Formula; Symmetry; Case; Method; Result
orthorhombic MgSiN2; Pna21; face: (3 2 0); a search for surface states (r2SCAN); "theoretical energy range of the band gap covered by surface states 3.93 eV; theoretical extent of occupied surface states into the band gap 1.59 eV; theoretical intrusion of empty surface bands into the bulk gap 2.33 eV"
Nb8Co8ZnSr15O48; P1, No. 1; -; r2SCAN+U; magnetic moment per atom 0.00 μ_B/atom